Computed values

| formula | case | theory | remark | result |
|---|---|---|---|---|
| W (110), bare | MoOCl4 adsorbed on a full inhibitor layer of aniline (bound by aniline → C6H6N* + ½ H2; 2.0 per nm²), less one molecule per cell,, A = 1.48 nm² per cell | transition-state theory on rev-vdW-DF2//r2SCAN+rVV10 | not checked against measurements; with estimated vibrations | Arrhenius parameter Ea of molecular desorption at 400 °C 6.05 eV; log10(k_des/s⁻¹) for molecular desorption at 250 °C -40.4; log10(k_des/s⁻¹) for molecular desorption at 400 °C -27.3; log10(k_des/s⁻¹) for molecular desorption at 550 °C -19.1 |
| the reaction TaI5* + SiI3* → TaI4* + SiI4* on Si-terminated TaSi2(10-12) | - | harmonic transition-state theory on RPBE//rev-vdW-DF2 | close to its periodic image, so may depend on the cell's size; a lower path, on which other bonds change too, may exist; the barrier may be far too high, as the path may not begin at the reactant's lowest pose; further bonds break past the saddle | 200 °C forward rate constant per site at unit coverages, log10(k/s⁻¹) 3.3; 300 °C forward rate constant per site at unit coverages, log10(k/s⁻¹) 5.0; 400 °C forward rate constant per site at unit coverages, log10(k/s⁻¹) 6.2; log10 of the reverse rate constant in s⁻¹ at 300 °C, per site at unit coverages 5.1 |